Simulation summary

We ran HSE06 on a 2D sheet of WTe2 [P-6m2] (1 monolayer) and found that its computed direct band gap is 1.474 eV.
When LiCN (110) [Pnma] (10.1 Å slab) is calculated with HSE12, the computed direct band gap is 7.580 eV.
We ran HSE06 on BiLaO2Se (110) [P21/m] (10.3 Å slab) and found that its computed direct band gap is 2.888 eV.
We ran N12-SX on CuBSe2 [Pna21] and found that its computed direct band gap is 2.974 eV.